MnInSn (P4/mbm, tetragonal) | MACE-MPA-0 (machine-learned potential) | cell volume per atom 20.5 Å^3/atom